{"formula": "MgAs₂", "sg": "P2₁/c", "xc": "r2SCAN + spin-orbit coupling", "valence spin splitting [meV]": 0.00, "valence spin splitting coefficient α [eV Å]": 0.00, "conduction spin splitting [meV]": 0.00, "conduction spin splitting coefficient α [eV Å]": 0.00}
{"formula": "K₃NdPm₂Te₆", "sg": "C2/m", "xc": "r2SCAN+rVV10", "nearest neighbours (Pm–Te) [Å]": 3.17, "nearest neighbours (Nd–Te) [Å]": 3.18, "nearest neighbours (K–Te) [Å]": 3.48}
{"formula": "ZnGaSn", "sg": "I4mm", "xc": "r2SCAN", "electrons per atom (filled shells, Zn 3d)": 10, "band centre from the Fermi level (filled shells, Zn 3d) [eV]": -7.69, "electrons per atom (filled shells, Ga 4s)": 1.5, "band centre from the Fermi level (filled shells, Ga 4s) [eV]": -5.34, "electrons per atom (filled shells, Ga 4p)": 2.1, "band centre from the Fermi level (filled shells, Ga 4p) [eV]": -4.03}
{"formula": "NaV3O7", "sg": "C2", "xc": "r2SCAN+U", "electron mass (along b) [m_e]": 1.9, "electron mass (at 7° from a) [m_e]": 3.0, "electron mass (at 7° from the normal to the ab plane) [m_e]": 5.0}
{"formula": "Cr₄Mn", "sg": "C2/m", "xc": "r2SCAN", "elastic constant (C46) [GPa]": 13.1}
{"formula": "C₁₆H₁₈FNO₂", "sg": "C2", "xc": "r2SCAN+rVV10", "distance to the next valence band [eV]": 0.09}
{"formula": "MnPdAsO₆", "sg": "C2/c", "xc": "r2SCAN+U", "Curie temperature [K]": 49, "mean field temperature [K]": 64, "Curie Weiss temperature [K]": 64, "magnon bandwidth [meV]": 15, "spin wave stiffness [meV Å²]": 35, "exchange stiffness [pJ/m]": 0.62}
{"formula": "PbY₅Te₄", "sg": "I4/m", "xc": "r2SCAN+rVV10", "resistivity times mean free path along worst axis [×10⁻¹⁶ Ω m²]": 23.6}